Simulation summary

r²SCAN predicts that the (11$\bar{2}$0) surface of lead hafnium zirconium oxide (Pb$_{5}$Hf$_{4}$ZrO$_{15}$) (space group R3c) has a surface energy of 1.26 J/m².
r²SCAN gives the (010) surface of CsV4O8 (space group Cm) a surface energy of 0.68 J/m².
r²SCAN gives the (0001) surface of HfCd intermetallic (space group P$\bar{3}$m1) a surface energy of 1.04 J/m².
r²SCAN+rVV10 predicts that the (30$\bar{2}$) surface of indium aluminum arsenide (In$_{7}$AlAs$_{8}$) (space group C2) has a surface energy of 0.73 J/m².
r²SCAN+rVV10 predicts that a RbBa$_{6}$SrBi$_{3}$Te$_{3}$(21$\bar{3}$1) slab (space group R3) (remark: may be polar) has a surface energy of 0.62 J/m².
r²SCAN+rVV10 gives the (010) surface of rubidium carbide (Rb$_{5}$C$_{6}$) (space group C222$_{1}$) a surface energy of 0.13 J/m².
r²SCAN predicts that a Magnéli phase Ti$_{8}$O$_{15}$(1$\bar{1}$1) slab has a surface energy of 1.07 J/m².
r²SCAN+rVV10 predicts that the (12$\bar{3}$2) surface of cadmium zinc sulfide (CdZnS$_{2}$) (space group R32) has a surface energy of 0.38 J/m².
r²SCAN+rVV10 gives a GaAlSbAs(01$\bar{1}$8) slab (space group R3m) a surface energy of 0.75 J/m².
r²SCAN+rVV10 gives the (102) surface of Sr3BSbN2 (space group P212121) a surface energy of 0.73 J/m².
r²SCAN gives the (001) surface of aluminum chromium vanadium oxide (Al$_{5}$Cr$_{2}$V$_{5}$O$_{18}$) (space group P$\bar{1}$) a surface energy of 1.56 J/m².
r²SCAN+rVV10 predicts that a Ca$_{4}$PrTb$_{3}$Al$_{4}$Te$_{16}$(011) slab (space group P1) has a surface energy of 0.55 J/m².
r²SCAN predicts that the (110) surface of W$_{2}$NiRu intermetallic (space group I4/mmm) (without spin polarization) has a surface energy of 3.33 J/m².
r²SCAN+rVV10 gives a PbSnP$_{4}$N$_{8}$(11$\bar{2}$0) slab (space group R3m) a surface energy of 1.56 J/m².
r²SCAN gives a Zn$_{2}$SeS(001) slab (space group I$\bar{4}$2d) a surface energy of 0.68 J/m².
r²SCAN+rVV10 gives the (010) surface of lanthanum praseodymium aluminum nitride (LaPr$_{2}$AlN$_{4}$) (space group Ima2) a surface energy of 1.13 J/m².
r²SCAN predicts that the (10$\bar{1}$7) surface of Ca$_{2}$Ir$_{5}$Ga$_{2}$ intermetallic (space group R$\bar{3}$m) has a surface energy of 1.68 J/m².
r²SCAN gives the (520) surface of barium palladium germanide (BaPdGe) (space group P2$_{1}$3) a surface energy of 0.87 J/m².
r²SCAN gives the (010) surface of Pt$_{4}$AgSn$_{5}$ intermetallic (space group Cmcm) a surface energy of 0.93 J/m².
r²SCAN predicts that a D023 MnPd$_{3}$(116) slab has a surface energy of 1.66 J/m².
r²SCAN predicts that the (111) surface of TiV2Tc2 (space group P4/mmm) has a surface energy of 3.02 J/m².
r²SCAN gives the (0001) surface of Pt$_{2}$Al$_{3}$ intermetallic (space group P$\bar{3}$m1) a surface energy of 1.62 J/m².
r²SCAN predicts that the (001) surface of NbGa2Al (space group I4/mmm) has a surface energy of 1.85 J/m².
r²SCAN+rVV10 predicts that a Sc$_{5}$Se$_{5}$S$_{3}$(001) slab (space group P2$_{1}$) has a surface energy of 0.45 J/m².